DFT results

With LDA, we obtain for AgAlSTe in P1 (P1 order with 58% unlike pairs) (remark: doubtful: it includes the strain energy of another functional's geometry) an energy relative to the ordered I212121 structure of 0.045 meV per atom.

With r2SCAN, we obtain for AlCuSTe in P1 an energy relative to the ordered I212121 structure of 45.34 meV per atom.